In experiments on Bi (phase not stated), the mean surface energy is 0.5 J/m² (513 K). When a Bi(11-20) slab (space group P6_3/mmc) (10.7 Å film) is calculated with GAM, the surface formation energy is 0.2 J/m^2.
When Re substituting for Mo (next to 2 Mo and 6 V) in V3Mo4 (space group R-3) (1 in 16) is calculated with DFT-PBEsol, the substitutional energy is -0.5 eV.
We ran DFT-HSE06 on the (11-20) face of tantalum vanadium nitride (Ta3VN4) (space group P-6m2) (5.8 Å film) and found that its net spin moment is 0.1 μ_B/atom.
When gold tin antimonide (AuSn4Sb3) (space group Pmn2_1) is calculated with DFT-PBEsol, the electronic DOS in a window of about ±0.4 eV centered on the Fermi energy is 0.225 states/eV per atom.
We ran DFT-r2SCAN on a slab cut parallel to the (101) plane of intermetallic Mg2HfZn3 (about 12 Å thick ({310} on the underlying cubic axes), with Ca for the outermost Mg) and found that its electronic DOS in a window of about ±0.2 eV centered on the Fermi energy is 0.511 states/eV per atom.
We ran DFT-HSE06 on intermetallic TaRhNi4 (space group F-43m) and found that its formation energy per atom is -0.2 eV/atom.
When ZrGeO4 (space group P2_1/c) is calculated with DFT-HSE06, the computed energy band gap is 4.3 eV.
When ordered Ti2PdSi0.5Ge1.5 (space group Amm2) is calculated with PET-OMAD-S (machine-learned potential), the speed of sound (shear waves, polycrystal) is 3.162 km/s and the elastic Debye temperature θD is 424.1 K.
We ran HISS+SOC on the (100) face of barium magnesium arsenide (BaMg2As2) (space group I4/mmm) (4.3 Å film) and found that its computed smallest direct gap is 1.929 eV.
When the (001) face of titanium niobium carbide (TiNb4C4) (space group I4/m) (8.9 Å film) is calculated with DFT-r2SCAN, the surface formation energy is 1.8 J/m^2.
When the (11-20) surface of CaZnAsH (space group R-3m) (6.1 Å film) is calculated with PET-OMat-S (machine-learned potential), the surface formation energy is 0.6 J/m^2.
When CaYCuTe3 (space group P21/m) is calculated with HSE12s, the computed energy band gap is 1.2 eV.
When the (010) surface of Cd4ZnS3Se2 (space group Cm) (4.1 Å film) is calculated with BEEF-vdW, the electron affinity χ is 4.1 eV.
When the (100) face of barium silver antimonide (BaAg4Sb2) (space group P4_2/mnm) (8.5 Å film) is calculated with r2SCAN+SOC, the surface formation energy is 0.5 J/m^2.
We ran HISS+SOC on the (11-20) face of iridium fluoride (IrF3) (space group R-3c) (9.9 Å film) and found that its electron affinity χ is 5.2 eV.
When an intermetallic Au2Cu(001) slab (space group I4/mmm) (22.9 Å film) is calculated with DFT-r2SCAN, the computed energy band gap is 0.0 eV.
When Cu2CdGeSSe3 (space group Cm) is calculated with DFT-HSE06, the lattice constant a is 8.074 Å, the b-axis lattice constant is 8.110 Å, the c lattice constant is 6.798 Å, the volumetric mass density is 5.356 g/cc, the average distance from each atom to its closest neighbor is 2.356 Å and the lattice parameter β (conventional cell) is 125.9 degrees.
We ran WC on a Li dopant on a Mo site (Li_Mo) in tantalum molybdenum nitride (TaMoN) (space group P4/nmm) (25% Li) and found that its electronic DOS in a window of about ±0.4 eV centered on the Fermi energy is 0.420 states/eV per atom.
When lanthanum yttrium sulfide (LaY3S6) (space group P2_1/m) is calculated with DFT-r2SCAN, the formation energy per atom is -2.5 eV/atom.
When Cl substituting for Se in Cu2HgSnS2Se2 (space group Fmm2) (25% Cl) is calculated with DFT-r2SCAN, the total spin magnetic moment of the cell is 0.968 μB and the largest atomic spin magnetic moment is 0.171 μB.
We ran DFT-r2SCAN on intermetallic Pt5Ag (space group Pm) and found that its atomic volume is 16 Å3/atom.
We ran DFT-HSE06 on a Cd6S2Se3Te(10-10) slab (space group P31m) (12.9 Å film) and found that its average distance from each atom to its closest neighbor is 2.567 Å, its film thickness (nucleus to nucleus) is 11.35 Å and its minimum interatomic distance is 2.451 Å.
We ran PBEsol+D3 on an ordered HgSe0.5Te0.5(010) slab (space group Pmn2_1) (9.0 Å film) (remark: doubtful: it includes the strain energy of another functional's geometry) and found that its surface formation energy is 0.3 J/m^2.
When an Er dopant on a Bi site (Er_Bi) (site 2 of 2) in GeBi4Te7 (space group P-3m1) (1 in 12) is calculated with mBEEF (remark: doubtful: it includes the strain energy of another functional's geometry), the substitutional energy is -3.5 eV.